| crystal | space group | theory | F_vib(50 K) [meV/atom] | F_vib(100 K) [meV/atom] | F_vib(200 K) [meV/atom] | F_vib(298 K) [meV/atom] | F_vib(600 K) [meV/atom] | F_vib(1000 K) [meV/atom] |
|---|---|---|---|---|---|---|---|---|
| ScGaTeO6 | P-31c | r2SCAN | 75 | 74 | 68 | 55 | -20 | -173 |
| YMnTeO6 | C2/c | r2SCAN+U | 71 | 70 | 62 | 47 | -34 | -196 |
| K2SiO2(NH2)2 | P21/c | r2SCAN | 160 | 159 | 150 | 135 | 63 | -77 |
| MgIn2O4 | P4_122 | r2SCAN | 64 | 63 | 54 | 38 | -48 | -217 |